At the DFT (r2SCAN) level, Cu2SnSe2S [Cmc21] shows a modulus of rigidity of 26.3 GPa, a tensile modulus of 69.5 GPa, a Poisson's ratio ν of 0.32, a ρ of 5.44 g/cm³, a bulk modulus of 65.4 GPa and an elastic anisotropy index Aᵁ of 0.36. At the DFT (r2SCAN) level, Ti2ZnIn [P4/mmm] shows a modulus of rigidity of 67.1 GPa, a tensile modulus of 166 GPa, a Poisson's ratio ν of 0.24, a ρ of 6.61 g/cm³, a bulk modulus of 106 GPa and an elastic anisotropy index Aᵁ of 0.51.